Compound; Space group; System; Functional; Distance from the S atom to its nearest neighbour, In (charge +1) [Å]; Displacement of the S atom from the lattice site (charge +1) [Å]
wurtzite indium mononitride; P6_3mc; sulfur incorporated on the nitrogen sublattice; r2SCAN; 2.47; 0.03